defect chalcopyrite CdAl2Te4
functional: DFT (LDA)
lattice constant a: 6.067 Å
lattice constant c: 11.73 Å
expt.: a = 6.011, c = 12.21 Å (defect chalcopyrite (uncertain), 298 K)